Calculated properties

model 2 of the SiO$_2$/Si(001) interface, Si atom (bonded to 3 O at 1.61 to 1.63 Å and 1 Si at 2.33 Å; 3.1 Å from the defect's centre; 0.6 Å into the amorphous SiO2 from the interface) at a Si dangling bond (backed by three O) (charge 0; spin moment 1 μB; 2.6 Å into the amorphous SiO2 from the interface) in a stack / PBEsol ΔSCF on HSE06 geometries (remark: atoms' shifts narrowly missed their lab check; one small model of the interface; the frozen core made Si's shifts 12% too large in test molecules) / contribution of initial-state effects to the silicon 2p XPS shift compared with the same atom without the defect 0.03 eV / final-state relaxation contribution to the Si 2p BE shift vs. the same atom with no defect -0.03 eV
SiO2 on the polar faces of 4H-SiC, Si atom (bonded to 3 O at 1.62 to 1.64 Å and 1 C at 1.87 Å; 3.2 Å from the defect's centre; 1.2 Å into the amorphous SiO2 from the interface at the C face (000-1) of 4H-SiC) at interstitial H (charge 0; spin moment 1 μB; 0.3 Å into the amorphous SiO2 from the interface at the C face (000-1) of 4H-SiC) in a stack / PBEsol ΔSCF on HSE06 geometries (remark: atoms' shifts narrowly missed their lab check; one small model of the interface; the frozen core made Si's shifts 12% too large in test molecules; includes this model's interface dipole) / initial-state part of ΔE$_B$(Si 2p) w.r.t. the mean E$_B$ of interior sites in 4H-SiC with the defect absent 0.86 eV / core-hole relaxation contribution to the Si 2p chemical shift vs. the defect-free 4H-SiC interior average 0.89 eV